Calculated properties

HSE06 run on CoSi₂(001) contact to Si(001) with a seven-fold interface and aluminum substituted for silicon there, impurity sheet density 1.69×10¹⁴ cm⁻² (remark: another sort of site lies lower; the contact is strongly strained; an idealized interface; the same calculation in r2SCAN failed its lab check) finished: energy on the substitutional site in the interior of Si relative to the main interface site = 1.34 eV, relative energy (Si site in the 3rd Si atomic layer vs. main interface site) = 0.80 eV, E_rel of the interface interstitial vs. the main interface site = -0.71 eV, relative energy (Si site in the 2nd atomic layer of CoSi₂ vs. main interface site) = 0.00 eV, relative energy (Si site in bulk-like CoSi₂ vs. main interface site) = 0.23 eV
r2SCAN+rVV10 with HSE06 band edges run on Pnma GeSe(001) on Pnma LaGaO3(001) finished: VBM of GeSe relative to LaGaO₃ = 2.85 eV, CBM of GeSe relative to LaGaO₃ = -1.32 eV